GGA-PBEsol gives anticotunnite Mg₂Si (-0.8% uniaxial strain along [001]) a computed band gap of 0.00 eV. Measurements on unstrained Mg2Si (cubic, Fm-3m) find a band gap of 0.77 eV.
GGA-PBEsol gives CsSnI3 in Cmcm a computed band gap of 1.53 eV.